compound & space group & method & result \\
\hline
CeIn2GaI6 & R3, No. 146 & r2SCAN+U & in-plane (ab) electron effective mass 37 m_0; c-axis electron effective mass 34 m_0 \\
FrVBr3 & P63/mmc & r2SCAN+U+rVV10 & in-plane (ab) electron effective mass 4.6 m_0; c-axis electron effective mass 3.7 m_0 \\
SrPaNbO6 & P-31c, No. 163 & r2SCAN & in-plane (ab) electron effective mass 8.1 m_0 \\
TlInS2-III & P63/mmc & r2SCAN & in-plane (ab) electron effective mass 0.33 m_0; c-axis electron effective mass 0.31 m_0 \\
Li2Ba2CeO5 & C2/m & r2SCAN & electron effective mass m_e* along the b direction 9.3 m_0; a-axis electron effective mass 31 m_0 \\
K2CaThS4 & P2/m, No. 10 & r2SCAN+rVV10 & electron effective mass m_e* along the b direction 0.61 m_0; conduction-band effective mass along the [101] axis 0.64 m_0; electron effective mass m_e* at 4° to [10−1] 3.2 m_0 \\
TlCu7S4 & P4/n, No. 85 & r2SCAN & in-plane (ab) electron effective mass 0.36 m_0; c-axis electron effective mass 0.41 m_0 \\
Ba3In2As4 & C2/c & r2SCAN+rVV10 & electron effective mass m_e* along the b direction 0.17 m_0; conduction-band effective mass at 19° from the normal to the (001) plane 0.31 m_0; electron effective mass m_e* at 19° from a 1.5 m_0 \\
Fr2PtPo2 & Immm & r2SCAN+rVV10 & a-axis electron effective mass 0.33 m_0; electron effective mass m_e* along the b direction 0.41 m_0; c-axis electron effective mass 1.5 m_0 \\
C6H9NO6 & Cc, No. 9 & r2SCAN+rVV10 & electron effective mass m_e* along the b direction 2.6 m_0; m_n* at 12° to the bc-plane normal 3.1 m_0; conduction-band effective mass at 12° from the c axis 22 m_0 \\
K2BaRhO4 & I-4m2, No. 119 & r2SCAN & in-plane (ab) electron effective mass 4.6 m_0; c-axis electron effective mass 7.8 m_0 \\
KLiBaH4 & Cmcm, No. 63 & r2SCAN & c-axis electron effective mass 0.56 m_0; a-axis electron effective mass 0.61 m_0; electron effective mass m_e* along the b direction 0.74 m_0 \\
Li3(SO3)(OH) & P21/m & r2SCAN+rVV10 & electron effective mass m_e* at 9° to [10−1] 0.98 m_0; electron effective mass m_e* along the b direction 1.1 m_0; m_n* at 21° to the bc-plane normal 3.7 m_0 \\
Zn4MnSe5 & R3m, No. 160 & r2SCAN & in-plane (ab) electron effective mass 0.15 m_0; c-axis electron effective mass 0.19 m_0 \\
Sr(N3)Cl & P21/m & r2SCAN & a-axis electron effective mass 0.75 m_0; electron effective mass m_e* along the b direction 1.3 m_0; out-of-plane (⊥ ab) electron effective mass m* 2.1 m_0 \\
Ca10AlTi8NbSi10O50 & P-1, No. 2 & r2SCAN & electron effective mass at 4° from the b axis 0.77 m_0; m_n* at 9° to the bc-plane normal 9.7 m_0 \\